Task: estimate the r2SCAN on HSE06 geometries result for N$_\text{O}$-Y$_\text{Ti}$ in anatase (titanium dioxide) (charge +1, spin 1/2, about Cs symmetry, nucleus: Ti with 5 O at 1.84 to 2.12 Å and 1 N at 1.98 Å, 1.98 Å from the atom with the most spin) (remark: in a test radical the isotropic part was over 25% off the all-electron value).
Answer: isotropic HFCC of titanium-47 5.58 MHz and ⁴⁷Ti anisotropic hyperfine coupling b (A∥ = a + 2b) 0.21 MHz